{"formula": "InSc4YN6", "sg": "C2/m", "case": "(001) biaxial strain, ε = +1.6%", "xc": "SevenNet-0 (machine-learned potential)", "strain energy Es [meV atom⁻¹]": 6.977, "mean in-plane stress (negative in compression) [GPa]": 5.605}
{"formula": "Ru3TiO8", "sg": "Immm", "case": "(001) biaxial strain, ε = +1.6%", "xc": "DFT (r2SCAN)", "remark": "doubtful", "strain energy Es [meV atom⁻¹]": 9.397}
{"formula": "KScCd2F8", "sg": "Cm", "case": "+1.5% uniaxial strain along [010], other dimensions held", "xc": "MACE-MPA-0 (machine-learned potential)", "strain energy Es [meV atom⁻¹]": 1.134, "uniaxial stress σ (positive in tension) [GPa]": 1.267}
{"formula": "SnSiO4", "sg": "Cmmm", "case": "+1% uniaxial strain along [100], other dimensions held", "xc": "MACE-MPA-0 (machine-learned potential)", "strain energy Es [meV atom⁻¹]": 1.584, "uniaxial stress σ (positive in tension) [GPa]": 4.906}
{"formula": "ZnCd2S3", "sg": "I-4m2", "case": "under uniaxial strain of +3% in the [100] direction, other dimensions fixed", "xc": "MACE-MPA-0 (machine-learned potential)", "strain energy Es [meV atom⁻¹]": 5.734, "uniaxial stress σ (positive in tension) [GPa]": 2.476}
{"formula": "W4Mo3", "sg": "Fmmm", "case": "+0.5% biaxial strain in the (001) plane", "xc": "EAM (force field)", "strain energy Es [meV atom⁻¹]": 1.253, "mean in-plane stress (negative in compression) [GPa]": 2.509}
{"formula": "Cu2AgNi", "sg": "P21/m", "case": "under biaxial strain of -3% in the (010) plane, other dimensions fixed", "xc": "PET-MAD-S 1.6 (machine-learned potential)", "strain energy Es [meV atom⁻¹]": 26.20, "mean in-plane stress (negative in compression) [GPa]": -11.81}
{"formula": "Ga4AlN5", "sg": "R3m", "case": "+2.25% shear strain between [1-100] and [0001]", "xc": "SevenNet-0+D3(BJ) (machine-learned potential)", "strain energy Es [meV atom⁻¹]": 1.378, "shearing stress [GPa]": 1.732}
{"formula": "SnSi2", "sg": "I4/mmm", "case": "(110) biaxial strain, ε = -0.75%", "xc": "DFT (PBEsol)", "remark": "doubtful", "strain energy Es [meV atom⁻¹]": 1.234}
{"formula": "VTiHfN3", "sg": "I4mm", "case": "(001) biaxial strain, ε = -0.5%", "xc": "MACE-MPA-0 (machine-learned potential)", "strain energy Es [meV atom⁻¹]": 0.869, "mean in-plane stress (negative in compression) [GPa]": -2.749}
{"formula": "Ni6CoMn", "sg": "P4/mmm", "case": "uniaxially strained by +1.5% along [001]", "xc": "PET-OMat-S (machine-learned potential)", "strain energy Es [meV atom⁻¹]": 1.154, "uniaxial stress σ (positive in tension) [GPa]": 2.281}
{"formula": "gallium selenide", "case": "freestanding sheet, ε = +1% along the shortest lattice translation, zero transverse strain", "xc": "PET-MAD-S 1.6 (machine-learned potential)", "strain energy Es [meV atom⁻¹]": 0.718, "in-plane uniaxial stress (+ tensile, − compressive) [N/m]": 0.747}